Simulation summary

Within B3LYP, AlB3N4 [Pmm2, No. 25] is found to have a calculated band gap of 4.55 eV.
Within PBE0@PBE, GeSi2O6 [C222, No. 21] is found to have a calculated band gap of 6.98 eV.